1. TiSi (space group Pnma), I bound to the Si vacancy: DFT-r2SCAN (remark: not checked against measurements; the lowest interstitial has a host atom off its site, which may take a high barrier to reach; in the undisturbed crystal it would dissolve less, bind to vacancies much more strongly and perhaps move faster; the small cell strains the interstitial, raising its energy) log10 of the vacancy concentration per host atom required to trap 50% of the I at 100 °C -90.2, log10 of the vacancy concentration per host atom required to trap 50% of the I at 400 °C -49.9, log10 of the vacancy concentration per host atom required to trap 50% of the I at 800 °C -31.2
2. TiAl3 (space group I4/mmm), I bound to the Al vacancy, lowest-energy Al site: DFT-r2SCAN (remark: not checked against measurements; the lowest interstitial has a host atom off its site, which may take a high barrier to reach; a lower, broken-up form of the interstitial isn't counted; includes the vacancy's move to another kind of site) log10 of the vacancy concentration per host atom required to trap 50% of the I at 100 °C -73.8, log10 of the vacancy concentration per host atom required to trap 50% of the I at 400 °C -41.0, log10 of the vacancy concentration per host atom required to trap 50% of the I at 800 °C -25.8
3. RuAl (space group Pm-3m), I bound to the Ru vacancy: r²SCAN+rVV10 on rescaled r²SCAN geometries (remark: not checked against measurements; the lowest interstitial has a host atom off its site, which may take a high barrier to reach; the small cell strains the interstitial, raising its energy) log10 of the vacancy concentration per host atom required to trap 50% of the I at 100 °C -86.7, log10 of the vacancy concentration per host atom required to trap 50% of the I at 400 °C -48.0, log10 of the vacancy concentration per host atom required to trap 50% of the I at 800 °C -30.0